Compound & Space group & System & Functional & Remark & Result \\
\hline
H-terminated Si(100)-(2×1) (one H per dimer atom) & - & C atom (in C5H7CuO2; bonded to H and 2 C) of the adsorbed product of the step Si-H* + Cu(acac)2 → Si-Cu(acac)* + Hacac, coverage 0.85 per nm² & HSE06 ΔSCF on r2SCAN+rVV10 geometries & its lab check passed, but had no case like this; the product may have lower forms & C 1s core ionization energy (relative to the vacuum level of the surface with no adsorbate, calibrated using one experimental peak) 288.52 eV \\
Ta5N6 & P63/mcm & Bi migration by the interstitial mechanism & DFT-r2SCAN & not checked against measurements; the ideal crystal is unstable in this method & ΔE (true interstitial − most stable form, on a host atom's site) 0.22 eV \\